Calculated properties

Compound  Symmetry  Method  NN Al–O separation [Å]  NN Nd–O separation [Å]  NN Ba–O separation [Å]
Ba2NdAlO5  P21  DFT-r2SCAN  1.77  2.31  2.65